First-principles data

Formula	Space group	System	Functional	Remark	Theoretical band gap [eV]
SnZnS₂	R3m	-	rev-vdW-DF2	doubtful	0.92
Fe₅Co₃Mn₂	P4/mmm	-	LDA	-	0.00
Hf₄SSe₇	P3m1	-	HSE06@PBE	-	1.18
Ba2Sn2Se3S	I4/mmm	at 1 GPa	HSE06	-	0.66